Simulation summary

- AuNbZr2 in #123: MACE-MPA-0 (machine-learned potential) minimum optical phonon frequency ω_min at the Γ point (imaginary modes negative) 92.42 cm^-1
- BiInSb2S6 in Cm, at 4 GPa: HSE06+D3(BJ) (remark: without LO-TO splitting) highest optical phonon frequency at Γ 325 cm^-1
- Ni4Fe in #71, +3% biaxial strain in the (100) plane: r²SCAN+SOC magnetization M 1.16 Bohr magnetons per atom [measured: unstrained Ni0.8Fe0.2 (alloy, Fm-3m): saturation moment per atom = 1 μB]
- Cr3MnAl2 in P4mm, on the lattice of Cr3MnGa2: r2SCAN (remark: without LO-TO splitting) highest optical phonon frequency at Γ 425 cm^-1
- InW2Si3 in #99: SCAN D(E) averaged from about 0.2 eV below to about 0.2 eV above EF 0.368 states/eV per atom
- Ga2La4N in #139: PET-MAD-S 1.6 (machine-learned potential) formation energy from the elements -0.80 eV atom⁻¹
- TaVPd10 in C2/m: PBEsol longitudinal wave speed cL in a polycrystal 5.144 km/s, polycrystalline transverse sound velocity 2.627 km/s, Debye temperature derived from elastic moduli 358.8 K
- CuHfSc2 in #123, -1% uniaxial strain along [001]: PBEsol (remark: without LO-TO splitting) highest optical phonon frequency at Γ 200 cm^-1
- YC in #166: r2SCAN volumetric mass density 5.019 g/cm^3, average nearest-neighbor distance 2.273 angstrom, a-axis length 3.423 angstrom, length of lattice vector c 19.75 angstrom, average nearest-neighbor distance at the 3-coordinate C site 1.976 angstrom
- SnGa2MgN4 in #121: TASK harmonic mean of the directional hole effective masses 0.456 m_e
- SnGeSe4 in C2: PBEsol (remark: doubtful) mean electronic dielectric constant ε∞ 8.252, mean long-wavelength refractive index 2.873
- AlGa3As4 in #115: r2SCAN a-axis length 4.011 angstrom, length of lattice vector c 11.33 angstrom, volumetric mass density 4.881 g/cm^3, average nearest-neighbor distance 2.454 angstrom